Simulation summary

Sr4Zr3PbO12 [Im-3m], on the lattice of Ba4Zr3PbO12 / hybrid DFT (HSE06) / calculated band gap: 3.89 eV
cubic cadmium selenide [F-43m] / DFT-PBEsol / calculated band gap: 0.47 eV [measured: band gap 1.7 eV (zincblende, 300 K)]
Na2PbHgCl6 [R3] / HSEsol+SOC / calculated band gap: 3.15 eV
Hf6Al3CN2 [C2/m] / HSE12s / calculated band gap: 0.00 eV